First-principles data

[r2SCAN+rVV10] BaZrBi2 [R-3m, no. 166]: average Bader charge of Ba = 1.21 e, average Bader charge of Zr = 1.52 e, average Bader charge of Bi = -1.37 e